Simulation summary

orthorhombic LaPdNi$_4$ (Cmmm) was studied in r²SCAN, where its density of states within about 0.2 eV of the Fermi level equals 0.810 states/eV per atom, its spin polarisation near the Fermi level equals -61.29 % and its largest spin moment on one atom equals 0.538 μB.
tetragonal Ti$_2$ZrVGe$_2$ (P$\bar{4}$m2) (-1% (001) biaxial strain) was studied in GGA-PBEsol, where its density of states within about 0.2 eV of the Fermi level equals 0.841 states/eV per atom, its energy relative to the unstrained cell equals 2.672 meV/atom and its mean in-plane stress, positive in tension equals -2.767 GPa.
tetragonal Al$_5$N$_4$As (I$\bar{4}$m2) was studied in LDA, where its density of states within about 0.2 eV of the Fermi level equals 0.116 states/eV per atom.
Within HSE06, tetragonal TaNbAg (P4/nmm) is found to have a density of states within about 0.2 eV of the Fermi level of 0.463 states/eV per atom.
Within r²SCAN, tetragonal LaAgMgCd$_4$ (P4/mmm) is found to have a density of states within about 0.2 eV of the Fermi level of 0.666 states/eV per atom.
Within OFR2, MgSnTe2 (R-3m) is found to have a density of states within about 0.2 eV of the Fermi level of 0.018 states/eV per atom.
ThSi2-type YSi$_2$ (I4$_1$/amd) (under biaxial strain of +3% in the (110) plane, other dimensions fixed) was studied in r²SCAN+SOC, where its density of states within about 0.2 eV of the Fermi level equals 0.398 states/eV per atom, its energy relative to the unstrained cell equals 21.07 meV/atom and its mean in-plane stress, positive in tension equals 5.431 GPa.
rhombohedral CGe$_2$Si$_2$ (R3m) was studied in optB86b-vdW, where its density of states within about 0.2 eV of the Fermi level equals 0.136 states/eV per atom.
Within optB88-vdW, Mo2C (P-3m1) (on the lattice of Ta2C) is found to have a density of states within about 0.2 eV of the Fermi level of 0.613 states/eV per atom and a mean Fermi velocity of 5.307 10⁵ m/s.
Pb2HgSnSe4 (P2/m) was studied in r²SCAN+rVV10, where its density of states within about 0.2 eV of the Fermi level equals 0.116 states/eV per atom.
Within vdW-DF2, trigonal Hf$_3$SSe$_4$Te (P3m1) (+0.5% [11$\bar{2}$0] uniaxial strain) is found to have a density of states within about 0.2 eV of the Fermi level of 0.181 states/eV per atom.
Within optB86b-vdW, orthorhombic Al$_3$RhGa$_2$ (Immm) is found to have a density of states within about 0.2 eV of the Fermi level of 0.250 states/eV per atom.
Within LDA, Se (C2/m) is found to have a density of states within about 0.2 eV of the Fermi level of 0.595 states/eV per atom and a mean Fermi velocity of 6.101 10⁵ m/s.
Within rev-vdW-DF2, trigonal Ta$_2$Ru (P$\bar{3}$m1) is found to have a density of states within about 0.2 eV of the Fermi level of 0.403 states/eV per atom.
orthorhombic TaW$_3$Mo$_4$ (Pmmm) (-1.5% (100) biaxial strain) was studied in GGA-PBEsol, where its density of states within about 0.2 eV of the Fermi level equals 0.512 states/eV per atom and its mean in-plane stress, positive in tension equals -9.122 GPa.
cubic PdAl (Pm$\bar{3}$m) (in the unit cell of PdCu) was studied in rSCAN, where its density of states within about 0.2 eV of the Fermi level equals 0.287 states/eV per atom and its mean Fermi velocity equals 11.19 10⁵ m/s.